Formula, Symmetry, Theory, Result
ThSe3 (thorium triselenide), P21/m, DFT-HSE06, computed min. direct gap 2.11 eV; computed electronic band gap Eg with SOC included 2.05 eV; computed Eg^dir (with SOC) 2.05 eV
CaHf(PO4)2, C2/m, DFT-HSE06, computed min. direct gap 6.22 eV; computed electronic band gap Eg with SOC included 6.21 eV; computed Eg^dir (with SOC) 6.21 eV
Tl2ScInBr6, R-3, r2SCAN+rVV10, computed min. direct gap 2.37 eV; computed electronic band gap Eg with SOC included 2.20 eV
Ba2SrB6O12, R-3c, DFT-r2SCAN, computed min. direct gap 5.54 eV
C12H24N2O6S2V, P1, DFT-HSE06, computed min. direct gap 4.15 eV
K3MoN3, Cmcm, DFT-HSE06, computed min. direct gap 2.20 eV; computed electronic band gap Eg with SOC included 2.18 eV
BaScBSe4, P21/m, DFT-HSE06, computed min. direct gap 2.04 eV; computed electronic band gap Eg with SOC included 1.83 eV
Ba2Mn(BO3)2, C2/m, DFT-HSE06, computed min. direct gap 5.23 eV